First-principles data

According to DFT-HSE06, pyrite PtN2 (uniaxial strain ε = +1% along [001]) has a calculated direct band gap of 2.788 eV, a strain energy per atom of 2.306 meV/atom and a uniaxial tensile stress (negative in compression) of 8.005 GPa.
At the HSE06+D3 level, CIN (R3m) shows a calculated direct band gap of 5.850 eV, a modulus of rigidity (Hill average) of 4.66 GPa, an isotropic Young's modulus in the Voigt–Reuss–Hill (VRH) scheme of 11.73 GPa, a single-crystal elastic constant C11 of 7.42 GPa, a single-crystal elastic constant C12 of 2.43 GPa and a single-crystal elastic constant C13 of 0.59 GPa.
At the DFT-PBEsol level, Sc3Ga2Al3P8 (Cmm2) (+1.6% (001) biaxial strain, out-of-plane dimension fixed) shows a calculated direct band gap of 0.824 eV.
According to DFT-PBEsol, Rb3CoH6 (Fm-3m) (+1.2% (111) biaxial strain) has a calculated direct band gap of 1.870 eV.
At the GW (G0W0 from PBE) level, MgSnO3 (P4mm) (with the lattice vectors of MgTiO3) shows a calculated direct band gap of 3.337 eV.
According to DFT-HSE06, rhombohedral KNbO3 (R3m) has a calculated direct band gap of 4.877 eV.
According to DFT-PBEsol, In2BAl2N5 (I-4m2) has a calculated direct band gap of 1.025 eV.
According to HSE06+D3, YSiTe3 (P-31m) has a calculated direct band gap of 1.735 eV.